First-principles data

Compound  Space group  Method  E_g (300 K, r2SCAN phonons) [eV]
CuGaSeS  I212121  HSE06's gap, shifted by Allen-Heine-Cardona theory (r2SCAN) and a learned potential's expansion (of a structure that only it relaxed)  1.63